According to DFT-r2SCAN, BaMgAsH [P3m1] has a calculated band gap of 2.22 eV.

At the DFT-HSE06 level, the (100) monoclinic Ti2NiAs surface [P2_1/m] (9.3 Å slab) shows a calculated band gap of 0.00 eV.